Task: estimate the r2SCAN meta-GGA result for Rb3AgHg2F9 (P-3m1, trigonal).
Answer: Vzz(Hg) -0.99 ×10²¹ V/m², EFG asymmetry (Hg) 0.00, magnitude of the Hg quadrupole coupling constant 9.23 MHz and Hg NQR frequency ν_NQR (highest line) 4.61 MHz

Q: What does r2SCAN+rVV10 give for KHgI3·H2O (Pna21, orthorhombic)?
A: The Vzz(Hg) is -17.1 ×10²¹ V/m² and the EFG asymmetry (Hg) is 0.87.

Q: What does r2SCAN meta-GGA give for Ca2Mg3Pt2 (C2/m, monoclinic)?
A: The Vzz(Pt) is -11.6 ×10²¹ V/m² and the EFG asymmetry (Pt) is 0.92.

Q: What does r2SCAN meta-GGA give for HfTiAuN (Cmcm, orthorhombic)?
A: The Vzz(Au) is 30.2 ×10²¹ V/m², the EFG asymmetry (Au) is 0.13, the magnitude of the Au quadrupole coupling constant is 399 MHz and the Au NQR frequency ν_NQR (highest line) is 200 MHz.